Simulation summary

trigonal GeBi2Sb2Se7 (P3m1), Ti incorporated on the Sb sublattice (site 2 of 2), substituted fraction x = 1/6 by rVV10 -> a 4.143 angstrom, c 22.47 angstrom, average nearest-neighbor distance at the 6-coordinate dopant site 2.691 angstrom, relative variation of the volume per atom -1.320 %